Simulation summary

| crystal | space group | system | method | volume [Å³ per atom] |
|---|---|---|---|---|
| SnNiRhCd | F-43m | - | r²SCAN | 15.8 |
| Cs2HgF5 | P4/mmm | - | r2SCAN+SOC | 23.3 |
| SbGa$_{2}$Al$_{3}$As$_{6}$ | P3m1 | - | HISS | 24.2 |
| NbTaBaO$_{6}$ | Cm | ε_[001] = -0.75%, uniaxial | PET-MAD-S 1.6+D3(BJ) (machine-learned potential) | 15.4 |